DFT results

Compound, Symmetry, Functional, αV/3 at 300 K [×10⁻⁶ K⁻¹], Mean coefficient of linear thermal expansion from 300 to 1000 K [×10⁻⁶ K⁻¹], Mean linear CTE at 300 K (full QHA) [×10⁻⁶ K⁻¹], Mode-averaged Grüneisen parameter ⟨γ⟩ at T = 300 K, (∂P/∂T)_V at 300 K [MPa/K], Relative volume increase due to zero-point motion [% of volume], experiment
rhombohedral BiFeO₃, "R3c, no. 161", r²SCAN+U, 9.0, 9.9, 9.9, 1.03, 2.8, 0.48, "BiFeO3 (R3c): linear thermal expansion coefficient 19 10⁻⁶/K (out-of-plane, polycrystalline film on Pt/Si substrate, under in-plane compressive stress, XRD)"